According to DD-RSH-CAM, a Cd-on-Y substitution (Cd$_{Y}$) (site 2 of 2) in h-YInO$_3$ (1 in 6) has a computed gap between filled and empty levels of 0.000 eV, a net spin moment of the cell of 1 μB and a largest spin moment on one atom of 0.172 μB.

At the PBEsol level, neutral Sb on the As site (Sb$_{As}$) (site 1 of 3) in In$_6$P$_2$As$_3$Sb (P1) (24-atom cell) shows a computed gap between filled and empty levels of 0.000 eV.

According to LAK, a neutral vacant Sb site (Va$_{Sb}$) in InGa$_2$AlSb$_4$ (I$\bar{4}$2m) (32-atom cell) has a computed gap between filled and empty levels of 0.000 eV.

According to HSE06, CdSnAsSb (Cc) has a computed gap between filled and empty levels of 0.156 eV.